Computed values

Compound & Space group & System & Functional & Remark & Result \\
\hline
monoclinic HfO2 & P21/c & P on Hf's site, net spin 1 μB at charge 0 and 0 μB at charge -1 & DFT-HSE06 & one charge is never the lowest (negative U) & mass-weighted displacement ΔQ between the charge states (0/-1) 2.17 amu^½ Å; largest displacement of an atom between the charge states (0/-1) 0.14 Å \\
beta-Si3N4 & P63/m & Ge at the N position, nitrogen site having 3 silicon neighbours, mean distance 1.73 Å, excess of spin-up over spin-down worth 0 μB at charge +1 and 1 μB at charge 0 & HISS & one charge is never the lowest (negative U) & mass-weighted displacement ΔQ between the charge states (+1/0) 3.86 amu^½ Å; largest displacement of an atom between the charge states (+1/0) 0.41 Å \\
Si-I & - & Ge-vacancy complex (V_Si–Ge_Si), net spin moment: 0 μB for charge 0, 1 μB for charge -1, metastable defect configuration for charge -1 & HISS & the spin is unsure & mass-weighted displacement ΔQ between the charge states (0/-1) 3.94 amu^½ Å; largest displacement of an atom between the charge states (0/-1) 0.36 Å \\